{"formula": "MgZn₃F₈", "sg": "Immm, #71", "xc": "GGA-PBEsol", "formation energy per atom [eV/atom]": -2.62}
{"formula": "GeSb₂Se₄", "sg": "R3m, #160", "case": "two-dimensional crystal, number of layers: 2", "xc": "rev-vdW-DF2", "remark": "doubtful", "average spacing between adjacent layers [Å]": 13.19}
{"formula": "ScBiSb2Se3Te3", "sg": "Pm", "case": "sheet, 1 layer", "xc": "r²SCAN+rVV10", "remark": "doubtful", "E_vac − E_VBM [eV]": 5.70}
{"formula": "SnGe₃Si₂N₈", "sg": "R3m, #160", "case": "Sn_Si× (4-fold site), 28-atom host supercell", "xc": "GGA-PBEsol", "avg. 1NN radial relaxation around the defect (+ outward, − inward) [Å]": 0.173, "largest host-atom relaxation distance [Å]": 0.212}